Simulation summary

Cr4CoRh (F-43m) | DFT (r2SCAN) | cell parameter a: 6.546 Å | crystallographic density Dx: 8.756 g cm⁻³ | average nearest-neighbor distance: 2.418 Å
Pt6TiLi (P4/mmm) | rMS-RPBEl (remark: doubtful: it includes the strain energy of another functional's geometry) | formation energy per atom: -0.7 eV/atom
AgLaSrSe3 (C2/m), -0.75% biaxial strain in the (010) plane | DFT (r2SCAN) | calculated Eg^dir: 1.302 eV
CHN (I4mm), at 2 GPa | rMGGAC | optical absorption threshold at 10 per micron: 7.388 eV | power reflection coefficient at 589 nm: 5.529 % | refractive index n (λ = 589 nm): 1.615 | Im(ñ) at 589 nm: 0.000 | refractive index n (λ = 193 nm): 1.949 | Im(ñ) at 193 nm: 0.000
HgCaAs (P63/mmc) | RPA@r2SCAN (remark: doubtful: it includes the strain energy of another functional's geometry) | formation energy per atom: -0.5 eV/atom
FeCoGa (P3m1) | DFT (PBEsol) | magnetization M: 0.8 μB/atom
wurtzite zinc telluride (P63mc), started as wurtzite | r2SCAN+D3(BJ) (remark: doubtful: it includes the strain energy of another functional's geometry) | energy per atom referenced to form 1 in space group P63mc: 3.47 meV per atom
Ga5NPAs3 (Cm) | PET-OMat-S+D3(BJ) (machine-learned potential) | minimum optical phonon frequency ω_min at the Γ point (imaginary modes negative): 66.09 1/cm
ordered ScAs0.5Sb0.5 (R-3m) | hybrid DFT (HSE06) (remark: doubtful: it includes the strain energy of another functional's geometry) | formation energy per atom: -1.4 eV/atom
Zr3CdSe (Cmcm) | DFT (r2SCAN) | cell volume per atom: 22 Å³ per atom
CrW3ZrN5 (R3m) | TM (remark: doubtful: it includes the strain energy of another functional's geometry) | formation energy per atom: -0.4 eV/atom
Nb2Zr2Ge3 (C2/m), +2.25% biaxial strain in the (001) plane, other dimensions held | DFT (r2SCAN) | density of states within about 0.2 eV of the Fermi energy: 0.419 states/eV per atom | total energy per atom referenced to zero strain: 16.30 meV per atom | average in-plane stress (tensile positive): 5.948 GPa
α-O (C2/m), started as C2/m | r2SCAN+D3(BJ) | cell parameter a: 5.755 Å | unit-cell edge length b: 3.363 Å | lattice constant c: 4.315 Å | crystallographic density Dx: 1.496 g cm⁻³ | average nearest-neighbor distance: 1.206 Å | β (conventional cell): 121.7 °; vs experiment: density 1.53 g/cm³ (α, crystallographic)
Sn3S4Te2 (P3m1) | HSE06+D3(BJ) (remark: doubtful: it includes the strain energy of another functional's geometry) | formation energy per atom: -0.1 eV/atom
NiVAs (Pnma) | rMS-RPBEl | density of states within about 0.4 eV of the Fermi energy: 0.785 states/eV per atom
Ta2CuCS2 (P3m1) | hybrid DFT (HSE06) | density of states within about 0.2 eV of the Fermi energy: 0.164 states/eV per atom | Voigt–Reuss–Hill shear modulus: 80.09 GPa | isotropic Young's modulus in the Voigt–Reuss–Hill (VRH) scheme: 206.5 GPa | C11: 288.2 GPa | C12: 87.62 GPa | C13: 106.2 GPa